Q: What does LAK give for NiAg4Al5 intermetallic (P4/mmm)?
A: The density of states within about 0.2 eV of the Fermi level is 0.278 states/eV per atom.

Task: estimate the PBEsol result for Ga2Al2NP3 (C2).
Answer: energy of formation -0.5 eV per atom

Task: estimate the PET-OMAD-S (machine-learned potential) result for AlTe (Fm-3m) (-1.5% uniaxial strain along [001]).
Answer: lowest optical phonon at the zone centre (negative if imaginary) 150.3 cm⁻¹

Task: estimate the evGW0@PBEsol result for CaWO4 (P2/c).
Answer: calculated band gap 5.8 eV

Q: What does GAM give for Ti3Pt4 intermetallic (I4/mmm)?
A: The volume is 16 Å³ per atom.

Task: estimate the PET-OMat-S (machine-learned potential) result for the titanium silicide Ti3Si (I4/mmm).
Answer: energy of formation -0.4 eV per atom

Q: What does vdW-DF3-opt1 give for the strontium iridium germanide SrIrGe2 (R-3m) (biaxially strained by +2.25% in the (0001) plane)?
A: The volume is 21 Å³ per atom.

Task: estimate the r²SCAN+SOC result for HfVSn intermetallic (I4/mmm).
Answer: volume 19 Å³ per atom

Q: What does PBEsol give for LuNi4Au (F-43m) (on the lattice of HfNi4Au)?
A: The lowest optical phonon at the zone centre (negative if imaginary) is 122.8 cm⁻¹.

Q: What does r2SCAN give for Cs2ThSnS4 (P2/m)?
A: The mean electron mass is 0.68 electron masses.

Task: estimate the r2SCAN result for B3N2As (P3m1) (at 4 GPa).
Answer: resistivity from phonons at 300 K (in the basal plane) 20.30 μΩ cm, resistivity from phonons at 300 K (along c) 36.82 μΩ cm, electron-phonon coupling constant λ 0.305 and electrons' mean free path at 300 K 14.52 nm

Q: What does rVV10 give for the magnesium tantalum iodide MgTaI4 (R-3m)?
A: The density of states within about 0.2 eV of the Fermi level is 0.414 states/eV per atom, the shear modulus (Hill average) is 12.06 GPa, the Young's modulus (Hill average) is 30.94 GPa, the elastic constant C11 is 49.60 GPa, the elastic constant C12 is 14.31 GPa and the elastic constant C13 is 13.53 GPa.

Q: What does HSE06 give for Pb2La2S3OCl2 (Pm)?
A: The calculated smallest direct gap is 2.619 eV.

Task: estimate the SevenNet-l3i5 (machine-learned potential) result for CdK2GeO4 (I-4).
Answer: lowest optical phonon at the zone centre (negative if imaginary) 70.10 cm⁻¹

Task: estimate the HSE06 result for Pt3Pd intermetallic (I4/mmm).
Answer: volume 15 Å³ per atom

Q: What does PET-OMAD-S (machine-learned potential) give for the hafnium molybdenum nitride Hf3MoN4 (I4/mmm)?
A: The lowest optical phonon at the zone centre (negative if imaginary) is -165.8 cm⁻¹.